DFT results

compound, case, functional, remark, thermochemical reaction threshold ΔE(0 K) [eV]
the gas-phase dissociative electron attachment e⁻ + SeH(iPr) → Se(iPr) + H⁻, -, CCSD(T)//ωB97X-D3(BJ), not checked against measurements, 2.50
MnCl(CO)2⁺ + CO + 2e⁻ channel in electron ionization of gas-phase MnCl(CO)3, -, ωB97M-V//ωB97X-D3(BJ), not checked against measurements; far from the other functionals, 7.51
the gas-phase ion-pair formation e⁻ + GeF(OH) → Ge(OH)⁺ + F⁻ + e⁻, -, ωB97M-V//ωB97X-D3(BJ), not checked against measurements, 9.11
the gas-phase dissociative ionization e⁻ + Mo(MeCp)(CO)(NO) → Mo(CO)(NO)⁺ + MeCp + 2 e⁻, -, PBE0-D3(BJ)//ωB97X-D3(BJ), not checked against measurements; the double hybrid and the other functionals disagree, 11.55
gas-phase ion-pair formation e⁻ + GaMe2Br → GaMeBr⁺ + CH3⁻ + e⁻, -, r2SCAN-D4//ωB97X-D3(BJ), not checked against measurements, 10.01
gas-phase reaction e + AsH → As⁺ + H + 2e, -, ωB97M-V//ωB97X-D3(BJ), not checked against measurements; an atom's spin-orbit lowering may be too small, 12.39
electron ionization of gaseous Pt(CO)3(PH3) with neutral loss of Pt(CO)2(PH3) to leave CO⁺ and 2 free electrons, -, B2GP-PLYP-D3(BJ)//ωB97X-D3(BJ), not checked against measurements, 14.85
dissociative electron attachment to gas-phase Mo(CO)(NO) producing Mo(CO)⁻ and NO, -, PBE0-D3(BJ)//ωB97X-D3(BJ), not checked against measurements; a ground state's spin is unsure, 2.15
dissociative electron attachment to gas-phase AgCl(CO) yielding Cl⁻ and Ag(CO), -, B2GP-PLYP-D3(BJ)//ωB97X-D3(BJ), not checked against measurements, 0.69
gas-phase dissociative ionization e⁻ + NEtMe2 → CH2NMe2⁺ + CH3 + 2 e⁻, parent molecule: ethyldimethylamine, B2GP-PLYP-D3(BJ)//ωB97X-D3(BJ), this method's mean absolute error is over its lab check's limit, 8.77
electron-induced dipolar dissociation of gaseous In(O2CH)2 into In(O2CH)⁺ and O2CH⁻, -, r2SCAN-D4//ωB97X-D3(BJ), not checked against measurements, 7.85
gas-phase dissociative electron attachment e⁻ + SiMe3(NHtBu) → SiMe3⁻ + NHtBu, -, r2SCAN-D4//ωB97X-D3(BJ), not checked against measurements, 3.33